First-principles data

1. 3C-SiC (F-43m), Sn-on-C substitution, charge +3, 3 unpaired electrons, no free-carrier scattering: PBEsol (partly with r²SCAN force constants) + T-matrix and Boltzmann transport (remark: the same calculation in r2SCAN missed its lab check on dopants that give free carriers; the defect's scattering is probably a little low; leaves out scattering by the defect's spin or reorientation; may not be converged in the phonon mesh; rough, as it's largely extrapolated to long waves; from a small supercell, whose images affect the defect strongly) lattice thermal conductivity (LTC) with 1 × 10^21 defects/cm^3 at T = 300 K 46.0 W/(m·K)
2. c-Si, Sr at a substitutional site, charge +1, 1 unpaired electron, Sr relaxed off the site, no free-carrier scattering: r²SCAN + T-matrix and Boltzmann transport (remark: this method missed its lab check on dopants that give free carriers; leaves out scattering by the defect's spin or reorientation; rough, as it's largely extrapolated to long waves; rough, as its spin state depends on the k-points; rough, as an atom is too loosely held to be harmonic) lattice thermal conductivity (LTC) with 1 × 10^21 defects/cm^3 at T = 300 K 13.4 W/(m·K)
3. bixbyite In2O3 (Ia-3), Mo-on-In substitution, C2-symmetric In site, charge +2, 1 unpaired electron, no free-carrier scattering, 1e20 defects/cm³: PBEsol (partly with r²SCAN force constants) + T-matrix and Boltzmann transport (remark: the same calculation in r2SCAN missed its lab check on dopants that give free carriers; the defect's scattering is probably a little low; leaves out scattering by the defect's spin or reorientation; the force constants are rough; sensitive to a small gap between the defect's levels) phonon thermal conductivity at 300 K with defect-induced force-constant changes but no mass difference 11.3 W/(m·K)
4. hexagonal GaN, Si-on-N substitution, neutral, 1 unpaired electron, averaged over directions: r²SCAN + T-matrix and Boltzmann transport (remark: this method missed its lab check; leaves out scattering by the defect's spin or reorientation; the change in the bonds probably reaches beyond the atoms calculated) κL at 300 K with 1 × 10¹⁷ defects/cm³ 239 W/(m·K), lattice thermal conductivity (LTC) with 1 × 10^18 defects/cm^3 at T = 300 K 230 W/(m·K), lattice thermal conductivity κl (300 K, 1e19 defects/cm³) 178 W/(m·K), κ_latt(300 K) at a defect concentration of 1×10²⁰ cm⁻³ 77.8 W/(m·K)
5. beta-Ga2O3, Pd-on-Ga substitution, octahedral Ga site, charge +1, no free-carrier scattering, averaged over directions: r²SCAN + T-matrix and Boltzmann transport (remark: this method missed its lab check on dopants that give free carriers; the defect's scattering is probably a little low) κL at 300 K with 1 × 10¹⁷ defects/cm³ 18.7 W/(m·K), lattice thermal conductivity (LTC) with 1 × 10^18 defects/cm^3 at T = 300 K 18.7 W/(m·K), lattice thermal conductivity κl (300 K, 1e19 defects/cm³) 18.6 W/(m·K), κ_latt(300 K) at a defect concentration of 1×10²⁰ cm⁻³ 17.7 W/(m·K), lattice thermal conductivity (LTC) with 1 × 10^21 defects/cm^3 at T = 300 K 13.1 W/(m·K)
6. α-Al2O3 (R-3c), C-on-Al substitution, charge -1, no free-carrier scattering, 1e20 defects/cm³, averaged over directions: HSE06 (partly with r²SCAN force constants) + T-matrix and Boltzmann transport (remark: the same calculation in r2SCAN missed its lab check on dopants that give free carriers; the defect's scattering is probably a little low) phonon thermal conductivity kph at 300 K for a Casimir length of 20 nm 10.3 W/(m·K), phonon thermal conductivity kph at 300 K for a Casimir length of 100 nm 16.0 W/(m·K), phonon thermal conductivity kph at 300 K for a Casimir length of 1000 nm 23.4 W/(m·K)
7. ZnInGaO4 (R3m), Sb-on-Zn substitution, ordered model, charge +2, 1 unpaired electron, no free-carrier scattering, 1e20 defects/cm³, averaged over directions: HSE06 (partly with r²SCAN force constants) + T-matrix and Boltzmann transport (remark: the same calculation in r2SCAN missed its lab check on dopants that give free carriers; leaves out scattering by the defect's spin or reorientation; the real, disordered material conducts heat much less well) lattice thermal conductivity κL at 300 K in the mass-only approximation for defect scattering 21.9 W/(m·K)
8. wurtzite AlN (P63mc), Ru-on-Al substitution, charge -2, 3 unpaired electrons, no free-carrier scattering, averaged over directions: HSE06 (partly with r²SCAN force constants) + T-matrix and Boltzmann transport (remark: the same calculation in r2SCAN missed its lab check on dopants that give free carriers; the defect's scattering is probably a little low; leaves out scattering by the defect's spin or reorientation) κL at 300 K with 1 × 10¹⁷ defects/cm³ 337 W/(m·K), lattice thermal conductivity (LTC) with 1 × 10^18 defects/cm^3 at T = 300 K 321 W/(m·K), lattice thermal conductivity κl (300 K, 1e19 defects/cm³) 251 W/(m·K), κ_latt(300 K) at a defect concentration of 1×10²⁰ cm⁻³ 110 W/(m·K), lattice thermal conductivity (LTC) with 1 × 10^21 defects/cm^3 at T = 300 K 31.8 W/(m·K)